1. orthorhombic barium orthosilicate, rubidium substitutional on barium (Rb_Ba) (7-fold site), substitution level 1/8: DFT (r2SCAN) substitution energy 5.13 eV
2. Ti-In compound Ti2In5 (P4/mbm, tetragonal), tantalum substitutional on titanium (Ta_Ti), substitution level 1/8: PET-OMat-S (machine-learned potential) substitution energy 0.77 eV